DFT results

Q: What does BEEF-vdW on rev-vdW-DF2 geometries give for an ordered monolayer of the thiol C12H26S (R-SH → RS* + ½ H2, R = dodecyl) on clean Ta-terminated θ-TaN(0001) (2-molecule cell, 3.84 molecules/nm²) (remark: not checked against measurements)?
A: The work function of the bare surface is 5.25 eV.

Q: What does optB88-vdW on rev-vdW-DF2 geometries give for an ordered monolayer of the thiol C12H26S (R-SH → RS* + ½ H2, R = dodecyl) on Al(111) (clean surface) (1-molecule cell, 4.84 molecules/nm²) (remark: not checked against measurements; noisy by about 0.05 eV)?
A: The work function of the bare surface is 4.26 eV.

Q: What does optB88-vdW on rev-vdW-DF2 geometries give for an ordered monolayer of the phosphonic acid C6H6F9O3P (R-PO(OH)2 → RPO3H* + ½ H2, R = 1H,1H,2H,2H-perfluorohexyl) on Pt(111) (clean surface) (1-molecule cell, 2.5 molecules/nm²) (remark: not checked against measurements; noisy by about 0.05 eV)?
A: The work function of the bare surface is 5.98 eV.

Task: estimate the BEEF-vdW on rev-vdW-DF2 geometries result for an ordered monolayer of the phosphonic acid C8H19O3P (R-PO(OH)2 → RPO3H* + H*, R = octyl, H* on a surface anion) on bare (110)-oriented RuO2 surface (2-molecule cell, 3.4 molecules/nm²) (remark: not checked against measurements; r2SCAN+rVV10's magnetism here may be an artefact).
Answer: work function of the bare surface 5.79 eV